First-principles data

Task: estimate the r²SCAN+rVV10 result for SnS₂ (P3̄m1) (1T polytype, in tension along [2-1-10], other stresses relaxed) (remark: past the first instability in r2SCAN+rVV10).
Answer: shortest Sn-S distance (among the unstrained crystal's neighbours, at the highest stress) 2.38 Å and longest Sn-S distance (among the unstrained crystal's neighbours, at the highest stress) 2.92 Å